Simulation summary

According to ωB97X-D3(BJ), the gas-phase ligand exchange InF3 + AlI3 → InF2I + AlFI2 has a ΔSr(T = 298 K, P = 1 bar) of 18.3 J/(mol K) and a zero-point energy correction to the reaction enthalpy of 1.2 kJ/mol.
According to rev-vdW-DF2, the band of the umbrella of SnH3 bonded to Ge (one mode per cell) at the reacting site after the step SnH4(g) → SnH3* + H* (at the two atoms of one dimer (bare Ge and bare Ge)) on Si (001) (2×1 phase, H-capped elsewhere) (simulation cell of 2.4 nm²) (remark: the product may have lower forms) has a ν̃_harm of 620 cm-1.
At the DD-RSH-CAM level, a Pb substitutional on Si in α-quartz silica in P3_221 shows a Pb–O nearest-neighbour bond length for charge -2 of 2.12 Å and a distance of the Pb atom from the lattice site, charge -2 of 0.72 Å.
At the LAK on r2SCAN geometries level, an O atom (bonded to 3 Ga at 1.83 to 1.95 Å) in amorphous Ga2O3 (defect-free, quenched sample 2) (remark: such values missed their lab check; a learned potential made the glass) shows a ¹⁷O quadrupolar coupling constant C_Q of 6.42 MHz.
At the DFT-r2SCAN level, Mo_i in a-SiN:H ([H] = 20 at.%) (charge 0 e, most stable site in each amorphous cell, cell-averaged) (remark: the glass is a bond-switching model) shows a Bader charge of Mo of 1.21 e and a total spin moment of the cell of 1.5 Bohr magnetons.
According to transition-state theory on HSE06-D3(BJ)//r2SCAN+rVV10, MoCl5 adsorbed on a full inhibitor layer of CF3C2H4SH (bound by CF3C2H4SH + OH* → C3H4SF3* + H2O; 2.7 per nm²) on non-crystalline Al2O3 with 7.2 surface OH groups per square nanometer (supercell area of 1.11 nm²) (remark: not checked against measurements; one patch of a glass that a learned potential made; the slab has a lower form; with estimated vibrations) has an Arrhenius activation energy of molecular desorption at 400 °C of 1.85 eV, a log10(k_des/s⁻¹) for molecular desorption at 250 °C of 1.6, a log10(k_des/s⁻¹) for molecular desorption at 400 °C of 5.6 and a log10(k_des/s⁻¹) for molecular desorption at 550 °C of 8.1.
According to LAK + Boltzmann transport with a constant mean free path, CaLiSi2 in Pnma (r²SCAN geometry, b < a < c setting) (remark: the same calculation in r2SCAN missed its lab check; so anisotropic that a polycrystal's value can lie far from the mean) has a Hall carrier density at 295 K from the absolute value of the average Hall coefficient of 1.11 ×10²² cm⁻³ and a 295 K Hall mobility per nm of MFP of 2.01 cm²/Vs.
At the r2SCAN+rVV10//rev-vdW-DF2 level, the reaction Ru(PhEt)(chd)* + O* → Ru(cyclo[C(CH2CH2)CHCHCHCHCH])(chd)* + OH* on Ru(10-15) (PhEt: ethylbenzene, chd: 1,3-cyclohexadiene) (remark: the same calculation in rev-vdW-DF2 missed its lab check; a bond is so stretched that an adsorbate may be little more than its pieces; the barrier may be far too high, as the path may not begin at the reactant's lowest pose) shows an activation energy relative to the separately adsorbed reactants of 1.86 eV.
At the r2SCAN-D4//ωB97X-D3(BJ) level, the reaction RuH(PF3)2(g) + e⁻ → Ru(PF3)2⁻(g) + H(g) (remark: not checked against measurements) shows a minimum energy thermochemically required for the reaction at 0 K of 0.88 eV.
At the PBE0-D3(BJ) level, gaseous Zr(NMe2)3(NEtMe) shows a molecular dipole moment of 0.37 D, a highest occupied molecular orbital (HOMO) energy of -5.70 eV, a theoretical HOMO–LUMO gap of 5.41 eV, a ZPE correction to the electronic energy of 926.7 kJ/mol, a standard molar entropy at 298 K of 651 J/(mol K) and a calculated harmonic wavenumber of the strongest IR absorption band of 2959 cm-1.
According to LAK on r2SCAN geometries, cubic In2O3 (Ia-3) doped with 1.9×10²¹ cm⁻³ Ge (6.25% of the In sites) (ordered array of neutral impurities, 6 nearest-neighbor O, pure host's r2SCAN lattice, local symmetry -3, spin-orbit coupling neglected) (remark: the same calculation in HSE06 missed its lab check; another form is close in energy, and other methods may prefer it) has a Fermi level relative to the valence band maximum of 3.442 eV, an absorption-edge blueshift of 1.553 eV, an optical (conductivity) effective mass of electrons of 0.464 mₑ and a bare plasma frequency ωp of 2.38 eV.
At the PBEsol ΔSCF on r2SCAN+rVV10 geometries level, a C atom (bonded to 3 H and N, and to Hf of the surface) of intact adsorbed HfCp(NMe2)3 on HfO2(-111) (monoclinic, clean surface) (coverage 0.76 × 10¹⁴ cm⁻²) (remark: its lab check passed, but had no case like this) shows an EB(C 1s) (adsorbate-free surface E_vac = 0, calibrated to one experimental line) of 290.87 eV.
According to r2SCAN ΔSCF, a metal with a share of the trapped electrons at interstitial H (charge -1; with two electrons trapped on metals) in Ga-Zn-O in the amorphous phase (Ga:Zn at. ratio 1:5) (remark: not checked against measurements; a learned potential made the glass; without the cell's charged background, about 0.2 eV higher per unit of positive charge; some sites may ionize in a larger cell; most sites include a lasting rearrangement of the glass; most sites are probably less stable than at charge +1) has a mean shift in Zn 2p core-electron binding energy (ΔCEBE) across 12 sites where the atom is zinc, measured from that element's average in the defect-free film of -0.14 eV, a minimum Zn 2p core-level binding-energy shift over 12 Zn sites (relative to the Zn mean in the defect-free film) of -0.86 eV, a Zn 2p binding energy minus its mean over Zn atoms in the defect-free film, highest of 12 sites where the atom in question is Zn of 0.24 eV, an average Zn 2p chemical shift for zinc bonded to 2 O (3 sites, relative to the mean zinc binding energy in the defect-free film) of 0.22 eV and an average Zn 2p chemical shift for zinc bonded to 3 O (9 sites, relative to the mean zinc binding energy in the defect-free film) of -0.26 eV.
According to DFT-r2SCAN, wz-Al0.83Sc0.17N with a cation-site In concentration of 2.08% (cell relaxed to zero stress, single Al39Sc8InN48 SQS, all units switched together via the layered hexagonal phase) (remark: the same calculation in r2SCAN+rVV10 missed its lab check; real films switch at far lower fields) has an intrinsic switching field from the maximum slope of the energy path, forward of 23.1 MV/cm and an Ec,int from the path's maximum slope, backward direction of 23.2 MV/cm.
At the rev-vdW-DF2//r2SCAN+rVV10 level, the reaction O-H* + HfCp(NMe2)3 → O-Hf(C5H5)(NMe2)2* + HNMe2 (HfCp(NMe2)3 = (cyclopentadienyl)tris(dimethylamido)hafnium) on hydroxylated m-ZrO2(-111) slab carrying 4.5 bridging OH per nm² (supercell area of 1.33 nm²) (remark: r2SCAN+rVV10 missed its lab check on barriers) shows a ΔETS (vs. separated reactants) of -0.84 eV.
According to DFT-r2SCAN, an O atom (bonded to 4 In; 3.35 Å from the defect) at an O vacancy (charge +2; the missing O was bonded to 3 In and 1 Ga; nearest metals In at 2.2 Å, Ga at 2.3 Å, In at 2.3 Å, In at 2.8 Å and Ga at 3.1 Å) in In-Ga-O in the amorphous phase (In:Ga at. ratio 3:1) (remark: such values missed their lab check; a learned potential made the glass; the sign means little, as η is near 1) has a ¹⁷O quadrupolar coupling constant C_Q of -1.01 MHz and a quadrupole asymmetry parameter η of 0.96.
At the DFT-r2SCAN level, a Zn atom (bonded to 4 O; 3.42 Å from the defect) at interstitial H (charge +1; as a hydroxyl; nearest metals Ga at 2.6 Å, In at 2.8 Å, Ga at 2.9 Å, Zn at 3.0 Å and Zn at 3.4 Å) in low-density a-InGaZnO4 (ρ = 4.75 g/cm³) (remark: such values missed their lab check; a learned potential made the glass; the sign means little, as η is near 1) shows a ⁶⁷Zn C_Q of 7.6 MHz and a quadrupole asymmetry parameter η of 0.90.
At the HISS level, oxygen vacancy near the a-HfO2/a-InGaZnO4 interface (interface 2, depth 5.2 Å into a-InGaZnO4, CN(Ga) = 1, CN(In) = 2, Fermi energy at the a-InGaZnO4 VBM, molecular O2 as reference) (remark: one site in one model; includes a wider rearrangement of the stack; not converged with the cell's size; not checked against measurements) shows an E^f (q = +1) of 1.39 eV.
At the HSE06 on r2SCAN+rVV10 geometries level, a free-standing (001) film of 5 cation layers cut from α-PbO2-type (Pbcn) TiO2 (indexed on a 4.5 × 5.5 × 4.9 Å cell, bare) (remark: this method missed its lab check; the k-mesh can miss a band edge) shows an ionisation energy I from bulk Ev (mean of top and bottom faces) of 8.03 eV.
According to DFT-PBEsol, polar Pca2₁ ZrO2 containing Sc on 6.25% of cation sites together with compensating O-site vacancies on 1.56% of O sites (epitaxially strained to the (111) plane of the polar phase at -1% biaxial strain, in its own lowest-energy orientation, single Zr30Sc2O63 SQS) (remark: not checked against measurements) has a min(apc, bpc, cpc) of 5.035 Å, an intermediate pseudocubic lattice parameter of 5.066 Å and a maximum pseudocubic lattice parameter of 5.221 Å.
According to r2SCAN-D4/SMD//B3LYP-D4 with 12 explicit outer waters, the aqueous equilibrium [GeF4(OH)2]²⁻ + HF ⇌ [GeF5(OH)]²⁻ + H2O (remark: not checked against measurements, and ωB97M-V/SMD's mean absolute error on binding constants is 1.8 log units) has a log K value for the reaction at 25 °C of 5.0.
According to harmonic transition-state theory on optB88-vdW//rev-vdW-DF2, the decomposition of adsorbed MoOCl4 to adsorbed MoOCl3 and adsorbed Cl on the silicon-terminated (10-11) face of hexagonal MoSi2 (remark: the same calculation in rev-vdW-DF2 missed its lab check on barriers; it probably has a faster way to split) has a log10 of the forward rate constant in s⁻¹ at 200 °C of 11.5, a log10 of the forward rate constant in s⁻¹ at 300 °C of 11.7, a log10 of the forward rate constant in s⁻¹ at 400 °C of 11.9, a log10 of the backward rate constant in site⁻¹ s⁻¹ at 300 °C and unit coverages of 3.7 and a base-10 logarithm of the reactive sticking coefficient at 300 °C of 0.0.
At the ωB97M-V/SMD//B3LYP-D4 level, Si–H bond cleavage in the silicon cluster model SiH(SiH3)2-H by HF2⁻ in aqueous solution (6 additional explicit water molecules, 1 M etchant, associative mechanism) (remark: this method missed its lab check) shows an electronic energy of the reactant complex relative to the isolated reactants of -16.9 kJ/mol, a relative electronic energy of TS1 (Si–F bond forming, separated reactants = 0) of 41.5 kJ/mol, an electronic energy ΔE of the addition intermediate referenced to the free reactants of 29.9 kJ/mol, a TS2 electronic energy referenced to the free reactants (Si-H bond-breaking and H-transfer step) of 46.2 kJ/mol and an electronic energy of the post-reaction complex with respect to the separated reactants of -67.1 kJ/mol.
According to scalar-relativistic LDA, a two-atom system of uncharged Al and Xe in free space (lowest electronic state found, relative to the separated-atom limit) (remark: not checked against measurements) has an interaction energy at a separation of 0.25 Å of 7456.8 eV, an interaction energy at a separation of 0.3 Å of 4970.4 eV, an interaction energy at a separation of 0.35 Å of 3437.6 eV, an interaction energy at a separation of 0.4 Å of 2422.9 eV, an interaction energy at a separation of 0.45 Å of 1757.4 eV and an interaction energy at a separation of 0.5 Å of 1308.8 eV.
According to RPBE//rev-vdW-DF2, BH3 adsorbed on Ir(211) (remark: the same calculation in rev-vdW-DF2 missed its lab check on binding energies; some starts fell apart, so it may be short-lived) has a ΔG of adsorption at 200 °C and a pressure of 10 Pa, harmonic adsorbate model of -0.73 eV, a ΔG of adsorption at 300 °C and a pressure of 10 Pa, harmonic adsorbate model of -0.49 eV and a ΔG of adsorption at 400 °C and a pressure of 10 Pa, harmonic adsorbate model of -0.25 eV.
At the RPBE-D3//r2SCAN+rVV10 level, AlMe2Cl adsorbed on bare rutile SnO2(110) (intact molecule, surface coverage 0.78 nm^-2) (remark: not checked against measurements; depends on the slab's thickness; counts from the monomer, though the vapour can be largely dimers; at best metastable, as a reacted form is lower in r2SCAN+rVV10) shows an adsorption energy, defined as E(adsorbate/surface) − E(surface) − E(free adsorbate) of -2.38 eV.
According to TASK on r2SCAN geometries, the prismatic stacking fault on (11-20) in CdS in P63mc (with a shift of 1/2[1-101], repeated every 29 Å) (remark: not checked against measurements; a shift away from the gap comes only from the repetition) has a theoretical bandgap narrowing of 0.054 eV, a ΔEv relative to the perfect crystal of 0.077 eV and a conduction band offset relative to the perfect crystal (positive upward) of 0.024 eV.
According to DFT-r2SCAN, oxygen vacancy in amorphous indium–gallium–zinc oxide (In:Ga:Zn atomic ratio 1:1:4) (average over sites) (remark: a learned potential made the glass; probably too shallow; leaves out levels buried in the valence band, so may be too shallow; some of its traps are shallow in r2SCAN, and may ionise in a larger cell) has an occupied defect Kohn–Sham eigenvalue relative to the CBM, charge 0 of -0.75 eV.
At the r2SCAN molecular dynamics level, the recoil ejection of N from the surface of pristine GaN(10-10) (kick 25° from the outward normal at a random open azimuth to the N atom, which has 3 N-Ga bonds to the surface and is outermost, 0.99 nm² cell at 0 K) (remark: not checked against measurements) shows an est. post-escape outward K.E. of N (recoil energy 8.838 eV) of 0.40 eV and an est. post-escape outward K.E. of N (recoil energy 10.98 eV) of 2.42 eV.
According to DFT-r2SCAN, layered hexagonal (held flat) AlN with Mg on 4.17% of the cation sites and V on 2.08% of the cation sites (stress-free, one quasi-random Al45Mg2VN48 cell) (remark: the same calculation in HSE06 missed its lab check) has a theoretical E_gap (counting any defect levels) of 0.8 eV.
According to r2SCAN+rVV10, a bilayer of GaSe-type In2SSe (S-In-In-Se from the bottom) on InSe sliding from AbbA BccB to AbbA CaaC stacking (stacking sequence read from the bottom up, capital letters denote anions, lattice-matched by strain) (remark: not checked against measurements) has a lattice constant a of 3.966 Å, an equibiaxial strain in the InSe layer of -0.97 %, a biaxial strain of the GaSe-type In2SSe (S-In-In-Se from the bottom) layer of 0.93 %, a magnitude of the electrostatic potential step across a lone GaSe-type In2SSe layer on this lattice of 0.169 V, a change in the electrostatic potential step (top vacuum minus bottom vacuum) of -34.9 mV and a reversible 2D polarisation P⊥ (half the absolute change in perpendicular dipole moment per unit area) of 0.154 pC/m.
At the r2SCAN+rVV10 level, rutile TiO2 with 2 Ti replaced by Ga and 1 oxygen vacancy in a supercell of 8 formula units (lowest-energy configuration found, (001) film under -2% biaxial strain, space group Cm) (remark: not checked against measurements) shows a mean distance between gallium and its coordinating neighbours of 1.911 Å, a shortest Ga–X bond (X = any bonded atom) of 1.869 Å, an effective coordination number (ECoN) of Ga of 5, a maximum deviation of gallium from its ideal crystallographic position of 0.34 Å, a mean distance between titanium and its coordinating neighbours of 1.931 Å and a shortest Ti–X bond (X = any bonded atom) of 1.754 Å.